Computed values

- MoCr7 in R-3m: r²SCAN modulus of elasticity in shear 117 GPa, tensile modulus 263 GPa